Simulation summary

1. ZrVSi [P4/nmm]: r²SCAN bulk elastic modulus 153 GPa